- V₂WMo₂ in R3̄m, #166: r2SCAN+SOC average DOS within approximately ±0.2 eV of the Fermi level 0.560 states/eV per atom
- Zn₃Cd₃S₂SeTe₃ in Cm, #8: PET-OMat-S (machine-learned potential) formation energy from the elements -0.55 eV atom⁻¹
- Y₂Ag₂MgGa₂ in C2/m, #12: SG4 average DOS within approximately ±0.4 eV of the Fermi level 0.573 states/eV per atom, mixing energy relative to Y₂Ag₂Ga₃ and Y₂Ag₂Mg₃ in the C2/m structure -19.97 meV/atom
- ordered In₀.₆Ga₀.₄As₀.₈Sb₀.₂ in R3m, #160, Zn_Ga (site 2 of 2), 1 of 8 replaced: r2SCAN (remark: doubtful: the moment doesn't fit the electron count, so bands are partly filled on this k-mesh) M_tot per cell 0.563 μ_B, maximum site-projected spin moment 0.068 μ_B
- AcSbOSe₂ in P4/nmm, #129, nanosheet, 1 monolayer: SevenNet-l3i5+D3(BJ) (machine-learned potential) cleavage energy 0.75 J m-2
- ordered Mg₀.₂₅Cd₀.₅Zn₀.₂₅O in Cm, #8: r2SCAN lattice parameter along the a axis 12.46 angstrom, b 3.398 angstrom, c lattice constant 11.90 angstrom
- Sr₂Cu₂SSeF₂ in P4mm, #99, V_F⁰, 32-atom cell, μ_i = μ_i(pure element): PBEsol formation energy E_f 6.34 eV
- Ta2Mo2S3Se5 in Cm: rev-vdW-DF2 average DOS within approximately ±0.4 eV of the Fermi level 0.382 states/eV per atom
- (100) Ti₂Ta₅ surface in I4/mmm, #139, 6.5 Å thick layer: r2SCAN average DOS within approximately ±0.2 eV of the Fermi level 1.108 states/eV per atom
- FePd₃ in C2/m, #12: PBEsol+DMFT max. long-lived d moment (PM state) 3.011 μ_B, largest instantaneous d-shell moment m_inst 3.115 μ_B
- Ba2TiRuO6 in P4/mmm, P substituting for O (next to 2 Ru), 1 in 18: TM average DOS within approximately ±0.4 eV of the Fermi level 0.277 states/eV per atom
- Sr₂Zr₃O₈ in C2/m, #12, H_O (site 1 of 3), 1 of 16 replaced: r2SCAN M_tot per cell 1 μ_B, maximum site-projected spin moment 0.189 μ_B
- LiTlZnSe2 in C2/m, (110) surface, 11.6 Å film: HSE06 ionisation energy 5.71 eV
- In2Al3P3Sb2 in R3m, (11-20) surface, 4.2 Å film: r2SCAN ionisation energy 5.62 eV
- (100) CaCu₂Al₂ surface in I4/mmm, #139, 4.1 Å thick layer: HSE06 E_vac − E_F 3.45 eV
- Ge₅Si₄C in Imm2, #44, V_Si⁰ (site 2 of 4), 50 atoms per supercell: GFN1-xTB (tight binding) average DOS within approximately ±0.4 eV of the Fermi level 0.146 states/eV per atom
- MgSc3N in P1, As substituting for N (site 2 of 2), 1 in 6: MACE-MPA-0 (machine-learned potential) ΔE_sub 2.60 eV
- V₈Mo₃ in C2/m, #12: PBEsol compression modulus 218 GPa
- (110) IrPtSi surface in F4̄3m, #216, 11.9 Å thick layer: r2SCAN+D3(BJ)-ATM E_vac − E_F 5.13 eV
- Ca₂AgIn₈ in P4/mmm, #123, V_Ag⁰, 44-atom cell, μ_i = μ_i(pure element): vdW-DF3-opt1 (remark: doubtful: it includes the strain energy of another functional's geometry) formation energy E_f 0.37 eV
- TlSbSe₂ in P1, #1, P_Se (site 1 of 8), 1 of 16 replaced: HSE06 (remark: doubtful: it includes the strain energy of another functional's geometry) ΔE_sub 1.83 eV
- TiTa₃Co₈ in P4̄m2, #115, V_Ta⁰ (next to 12 Co and 4 Ta), 24-atom cell, μ_i = μ_i(pure element): MACE-MPA-0 (machine-learned potential) formation energy E_f 2.84 eV
- 6R-TaS₂, Cr_Ta (site 1 of 2), 1 of 8 replaced: SevenNet-0 (machine-learned potential) (remark: doubtful: it includes the strain energy of another functional's geometry) ΔE_sub 1.02 eV
- In4Al2P3As3 in P3m1, Fe substituting for Al (site 1 of 2), 1 in 8: HSEsol computed widest gap in the density of states around E_F 0.772 eV, computed occupied-unoccupied gap 0.772 eV, M_tot per cell 5 μ_B, maximum site-projected spin moment 3.792 μ_B